Computed values

SrRhZn (space group P4/nmm), (100) surface, 11.2 Å film
functional: GGA-PBEsol
remark: doubtful
average DOS within approximately ±0.2 eV of the Fermi level: 0.523 states/eV per atom